Calculated properties

| Crystal | Space group | Case | Method | Computed lowest direct bandgap [eV] |
|---|---|---|---|---|
| Rb3AgI4 | Cmmm, orthorhombic | with the lattice vectors of Rb3InI4 | SOGGA11-X | 5.184 |